Cu2NiMnO4 [No. 10]; r²SCAN+U; shear modulus 56 GPa; Young's modulus 151 GPa
LuSbO4 [Cmc21]; r2SCAN meta-GGA; shear modulus 80 GPa; Young's modulus 202 GPa
Co2Be3Si [No. 139]; r2SCAN meta-GGA; shear modulus 127 GPa; Young's modulus 313 GPa
Rb2W3Mo3Te6 [P-6]; r²SCAN+rVV10; shear modulus 21 GPa; Young's modulus 53 GPa
Ti2Ni3Ga [No. 164]; r2SCAN meta-GGA; shear modulus 68 GPa; Young's modulus 181 GPa
CsHgF3 [No. 194], no spin; r2SCAN meta-GGA; shear modulus 8 GPa; Young's modulus 22 GPa
double perovskite Cs2TlAgBr6; r2SCAN meta-GGA; shear modulus 10 GPa; Young's modulus 27 GPa
WRh6Pt2Zn [No. 123]; r2SCAN meta-GGA; shear modulus 119 GPa; Young's modulus 310 GPa
L21 Cu2HfAl; r2SCAN meta-GGA; shear modulus 59 GPa; Young's modulus 155 GPa
NaMg2Pt [No. 225]; r2SCAN meta-GGA; shear modulus 27 GPa; Young's modulus 71 GPa
A15 Zr3Au [Pm-3n]; r2SCAN meta-GGA; shear modulus 56 GPa; Young's modulus 145 GPa
LaRuIn5 [P4/mmm]; r2SCAN meta-GGA; shear modulus 43.2 GPa; Young's modulus 108 GPa
ZrCo3B2 [No. 191]; r2SCAN meta-GGA; shear modulus 153.5 GPa; Young's modulus 386 GPa
WMoO6 [No. 26]; r²SCAN+rVV10; shear modulus 55 GPa; Young's modulus 130 GPa
PdPtAg2Cd4 [No. 99]; r²SCAN+rVV10; shear modulus 33.7 GPa; Young's modulus 92.2 GPa
Rb2PtO2 [No. 71], no spin; r2SCAN meta-GGA; shear modulus 17 GPa; Young's modulus 46 GPa